Computed values

We ran PET-OMat-S (machine-learned potential) on MgZnSiGeO6 (space group R3) (-0.5% uniaxial strain along [0001]) and found that its E(ε) − E(0) is 0.189 meV per atom and its tension-positive uniaxial stress is -1.269 GPa.
When MoWS<sub>3</sub>Se (space group P3m1) (-1.6% (0001) biaxial strain) is calculated with rev-vdW-DF2, the E(ε) − E(0) is 8.302 meV per atom and the average in-plane stress (tensile positive) is -4.613 GPa.
We ran DFT-LDA on EuGe2-type CaSi<sub>2</sub> (biaxially strained by -2.25% in the (11-20) plane, cell otherwise fixed) (remark: doubtful) and found that its E(ε) − E(0) is 10.49 meV per atom.
We ran r2SCAN meta-GGA on the platinum silicide Pt<sub>2</sub>Si (space group P-62m) (uniaxial strain ∥ [0001]: +3.6%, transverse dimensions constant) (remark: doubtful) and found that its E(ε) − E(0) is 13.97 meV per atom.
When the titanium vanadium silicide TiVSi<sub>4</sub> (space group Amm2) (-2.4% (010) biaxial strain) is calculated with DFT (PBEsol) (remark: doubtful), the E(ε) − E(0) is 12.82 meV per atom.
When Ga<sub>2</sub>In<sub>2</sub>SeTe<sub>3</sub> (space group Fmm2) (-1.5% (100) biaxial strain) is calculated with MACE-MPA-0 (machine-learned potential), the E(ε) − E(0) is 1.449 meV per atom and the average in-plane stress (tensile positive) is -0.537 GPa.
When Nb<sub>2</sub>Ti<sub>2</sub>ZrHfN<sub>6</sub> (space group P3m1) (-2.4% (0001) biaxial strain) is calculated with DFT (PBEsol) (remark: doubtful), the E(ε) − E(0) is 19.63 meV per atom.
When ordered Zr<sub>0.75</sub>Ti<sub>0.25</sub>O<sub>2</sub> (space group I-42m) (-1% (001) biaxial strain) is calculated with PET-OMat-S (machine-learned potential), the E(ε) − E(0) is 3.317 meV per atom and the average in-plane stress (tensile positive) is -4.760 GPa.
We ran DFT (PBEsol) on the Sc-Cd compound ScCd<sub>4</sub> (space group I4/m) (uniaxial strain ∥ [001]: -3%, transverse dimensions constant) (remark: doubtful) and found that its E(ε) − E(0) is 7.475 meV per atom.
When BaSrZr2O6 (space group Amm2) (+2.4% uniaxial strain along [001]) is calculated with DFT (PBEsol), the E(ε) − E(0) is 4.830 meV per atom and the tension-positive uniaxial stress is 4.430 GPa.
We ran MACE-MPA-0 (machine-learned potential) on the Rh-Co compound RhCo (space group P-6m2) (+0.5% (11-20) biaxial strain) and found that its E(ε) − E(0) is 0.856 meV per atom and its average in-plane stress (tensile positive) is 2.120 GPa.
When LiAg3Cl2Br2 (space group P4mm) (-1% uniaxial strain along [100]) is calculated with DFT (PBE), the E(ε) − E(0) is 0.187 meV per atom and the tension-positive uniaxial stress is -0.250 GPa.
When the Pd-Ni compound PdNi (space group R-3m) (+1.5% (0001) biaxial strain) is calculated with MEAM (force field), the E(ε) − E(0) is 5.706 meV per atom and the average in-plane stress (tensile positive) is 4.419 GPa.
We ran r2SCAN meta-GGA on alpha-BeO (+0.5% (0001) biaxial strain) and found that its E(ε) − E(0) is 0.560 meV per atom and its average in-plane stress (tensile positive) is 2.671 GPa.
When WGeSi (space group I4mm) (-1% biaxial strain in the (001) plane) is calculated with PET-OMat-S (machine-learned potential), the E(ε) − E(0) is 3.810 meV per atom and the average in-plane stress (tensile positive) is -4.389 GPa.
We ran DFT (PBEsol) on RbGaO2 (space group Fd-3m) (+2% biaxial strain in the (001) plane) and found that its E(ε) − E(0) is 1.727 meV per atom.
We ran SevenNet-l3i5 (machine-learned potential) on TiMo6 (space group Fmmm) (-2.4% biaxial strain in the (010) plane) and found that its E(ε) − E(0) is 13.47 meV per atom and its average in-plane stress (tensile positive) is -6.022 GPa.
We ran DFT (PBE) on Ca<sub>2</sub>NH (space group P-3m1) (+3% [11-20]/[1-100] shear strain) and found that its E(ε) − E(0) is 2.027 meV per atom and its shear component of the stress tensor is 1.308 GPa.
We ran DFT (PBEsol) on the yttrium aluminum oxide YAlO<sub>3</sub> (space group R-3c) (-0.5% (0001) biaxial strain) and found that its E(ε) − E(0) is 0.900 meV per atom and its average in-plane stress (tensile positive) is -2.535 GPa.
When MgCd3O4 (space group P3m1) (+0.5% uniaxial strain along [0001]) is calculated with DFT-LDA, the E(ε) − E(0) is 0.089 meV per atom and the tension-positive uniaxial stress is 0.395 GPa.
We ran DFT (PBE) on SnGe<sub>3</sub>Si<sub>8</sub> (space group P3m1) (-1% strain applied along the [0001] axis) and found that its E(ε) − E(0) is 1.116 meV per atom and its tension-positive uniaxial stress is -1.557 GPa.
We ran GFN1-xTB (tight binding) on B<sub>3</sub>NP<sub>2</sub> (space group P3m1) (+1.5% strain applied along the [11-20] axis) and found that its E(ε) − E(0) is 2.327 meV per atom and its tension-positive uniaxial stress is 4.921 GPa.
When HgTiO3 (space group R-3c) (+2% uniaxial strain along [1-100], other dimensions held) is calculated with PET-MAD-S 1.6 (machine-learned potential), the E(ε) − E(0) is 4.531 meV per atom and the tension-positive uniaxial stress is 6.205 GPa.
When Mg2GaAl3O8 (space group Cm) (+1.5% uniaxial strain along [010]) is calculated with MACE-MPA-0 (machine-learned potential), the E(ε) − E(0) is 0.898 meV per atom and the tension-positive uniaxial stress is 1.866 GPa.
We ran PET-OMat-S (machine-learned potential) on MoSiC<sub>2</sub> (space group P3m1) (biaxially strained by +2.4% in the (10-10) plane, cell otherwise fixed) and found that its E(ε) − E(0) is 20.25 meV per atom and its average in-plane stress (tensile positive) is 11.18 GPa.
We ran r2SCAN meta-GGA on Cd<sub>3</sub>SeTe<sub>2</sub> (space group Imm2) (biaxially strained by +1.5% in the (010) plane, cell otherwise fixed) (remark: doubtful) and found that its E(ε) − E(0) is 3.827 meV per atom.
When wurtzite BeTe (space group P63mc) (+1.5% biaxial strain in the (0001) plane, other dimensions held) is calculated with RPBE, the E(ε) − E(0) is 3.850 meV per atom and the average in-plane stress (tensile positive) is 1.937 GPa.
When the niobium phosphide NbP (space group I4<sub>1</sub>md) (uniaxial strain ∥ [110]: +1.6%, transverse dimensions constant) is calculated with PET-OMAD-S (machine-learned potential), the E(ε) − E(0) is 4.590 meV per atom and the tension-positive uniaxial stress is 5.826 GPa.
We ran DFT (PBEsol) on Hg2Zn2SeSTe2 (space group P3m1) (-1.5% uniaxial strain along [0001]) and found that its E(ε) − E(0) is 1.599 meV per atom and its tension-positive uniaxial stress is -1.188 GPa.
When GeSi2O6 (space group C2) (+2% uniaxial strain along [100]) is calculated with rigid-ion Morse (force field), the E(ε) − E(0) is 0.986 meV per atom and the tension-positive uniaxial stress is 1.175 GPa.
When TaCrP8 (space group C2) (+2% biaxial strain in the (001) plane) is calculated with PET-OMat-S (machine-learned potential), the E(ε) − E(0) is 12.15 meV per atom and the average in-plane stress (tensile positive) is 5.450 GPa.
We ran DFT (PBEsol) on the scandium tantalum oxide ScTaO<sub>4</sub> (space group P2<sub>1</sub>) (+1.5% (100) biaxial strain) and found that its E(ε) − E(0) is 5.684 meV per atom and its average in-plane stress (tensile positive) is 5.822 GPa.